Calculations on V_C near the SiO2/4H-SiC(1-100) interface (distance to interface 2: 5.6 Å, within 4H-SiC, site coordination: 4 Si) with TASK (remark: one site in one model; shallow levels aren't counted) yield a trap charge state in equilibrium with EF at Ev of 4H-SiC of 2 e and a stable charge state at the CBM of 4H-SiC of -2 e.